According to LAK on r2SCAN geometries, an O atom (bonded to 4 In at 2.07 to 2.21 Å) in In2O3 with an amorphous structure (quenched sample no. 6, free of defects) (remark: such values missed their lab check; a learned potential made the glass) has a nuclear quadrupole coupling constant C_Q of ¹⁷O of 0.97 MHz. At the LAK on r2SCAN geometries level, an O atom (bonded to 2 In and 1 Ga; 3.01 Å from the defect) at an O vacancy (charge 0; the missing O was bonded to 1 In and 2 Ga; nearest metals Ga at 1.5 Å, Ga at 1.7 Å, In at 2.7 Å, Ga at 3.3 Å and Zn at 3.6 Å) in amorphous phase of In-Ga-Zn-O with 3:2:1 cation stoichiometry (remark: such values missed their lab check; a learned potential made the glass) shows a nuclear quadrupole coupling constant C_Q of ¹⁷O of 4.23 MHz. According to r2SCAN with semicore states, an O atom (bonded to 2 In and 1 Ga at 1.83 to 2.15 Å) in amorphous phase of In-Ga-Zn-O with 2:1:3 cation stoichiometry (quenched sample no. 5, free of defects) (remark: such values missed their lab check; a learned potential made the glass) has a nuclear quadrupole coupling constant C_Q of ¹⁷O of 3.30 MHz. According to HSE06 on r2SCAN geometries, an O atom (of a hydroxyl; neighbours Ga at 1.88 Å (which has 4 O), Ga at 1.96 Å (5 O); H at 0.982 Å; 0.98 Å from the defect) at interstitial H (charge +1; as a hydroxyl; nearest metals Ga at 2.5 Å, Ga at 2.5 Å, Ga at 2.7 Å, Ga at 2.9 Å and Ga at 3.1 Å) in amorphous Ga2O3 (remark: such values missed their lab check; a learned potential made the glass) has a nuclear quadrupole coupling constant C_Q of ¹⁷O of 8.21 MHz and a ηQ of 0.38. According to LAK on r2SCAN geometries, an O atom (bonded to 2 In and 1 Ga; 3.87 Å from the defect) at interstitial H (charge -1; as H on metal; nearest metals Zn at 1.6 Å, In at 2.0 Å, Zn at 2.4 Å, Zn at 2.6 Å and Zn at 3.2 Å) in amorphous phase of In-Ga-Zn-O with 5:1:6 cation stoichiometry (remark: such values missed their lab check; a learned potential made the glass; usually not the lowest form at this charge; includes a lasting rearrangement of the glass) has a nuclear quadrupole coupling constant C_Q of ¹⁷O of -4.74 MHz. At the r2SCAN level, an O atom (bonded to 3 In and 1 Zn; 3.86 Å from the defect) at interstitial H (charge +1; as a hydroxyl; nearest metals Zn at 2.3 Å, In at 2.6 Å, In at 2.7 Å, In at 2.7 Å and In at 2.8 Å) in a-In-Zn-O (cation ratio In:Zn = 2:1) (remark: such values missed their lab check; a learned potential made the glass; the structure isn't a minimum in HSE06; the sign means little, as η is near 1) shows a nuclear quadrupole coupling constant C_Q of ¹⁷O of -1.14 MHz and a ηQ of 0.98. According to r2SCAN, an O atom (bonded to 3 Ga; 3.03 Å from the defect) at an O vacancy with one H 2.3 Å away (charge -1; as H on metal; the missing O was bonded to 1 In and 3 Ga; the metals nearest to the vacant site are Ga at 1.6 Å, Ga at 1.7 Å, Ga at 2.3 Å, In at 2.7 Å and Ga at 3.3 Å) in a-In-Ga-O (cation ratio In:Ga = 1:2) (remark: such values missed their lab check; a learned potential made the glass; metals trap two of the electrons, and in HSE06 such forms are almost never as stable as charge +1) has a nuclear quadrupole coupling constant C_Q of ¹⁷O of 5.22 MHz and a ηQ of 0.17. At the r2SCAN with semicore states level, an O atom (bonded to 1 In and 2 Ga at 1.86 to 2.14 Å) in amorphous phase of In-Ga-Zn-O with 1:2:1 cation stoichiometry (quenched sample no. 6, free of defects) (remark: such values missed their lab check; a learned potential made the glass) shows a nuclear quadrupole coupling constant C_Q of ¹⁷O of 5.45 MHz. According to r2SCAN with semicore states, an O atom (bonded to 1 In, 2 Ga and 1 Zn at 1.92 to 2.28 Å) in amorphous phase of In-Ga-Zn-O with 2:3:1 cation stoichiometry (quenched sample no. 6, free of defects) (remark: such values missed their lab check; a learned potential made the glass) has a nuclear quadrupole coupling constant C_Q of ¹⁷O of 2.61 MHz. At the r2SCAN with semicore states level, an O atom (bonded to 3 In at 2.03 to 2.14 Å) in amorphous phase of In-Ga-Zn-O with 4:1:1 cation stoichiometry (quenched sample no. 5, free of defects) (remark: such values missed their lab check; a learned potential made the glass) shows a nuclear quadrupole coupling constant C_Q of ¹⁷O of 5.07 MHz. According to r2SCAN, an O atom (bonded to 1 In and 2 Ga; 2.68 Å from the defect) at an O vacancy with one H 2.8 Å away (charge -1; as H on metal; the missing O was bonded to 2 In, 1 Ga and 1 Zn; the metals nearest to the vacant site are In at 1.5 Å, In at 2.1 Å, Zn at 2.2 Å, Ga at 2.2 Å and Ga at 3.4 Å) in amorphous phase of In-Ga-Zn-O with 3:1:2 cation stoichiometry (remark: such values missed their lab check; a learned potential made the glass; metals trap two of the electrons, and in HSE06 such forms are almost never as stable as charge +1) has a nuclear quadrupole coupling constant C_Q of ¹⁷O of 5.23 MHz and a ηQ of 0.85. At the LAK on r2SCAN geometries level, an O atom (bonded to 3 In and 1 Ga at 1.97 to 2.32 Å) in a-In-Ga-O (cation ratio In:Ga = 2:1) (quenched sample no. 5, free of defects) (remark: such values missed their lab check; a learned potential made the glass) shows a nuclear quadrupole coupling constant C_Q of ¹⁷O of 1.49 MHz.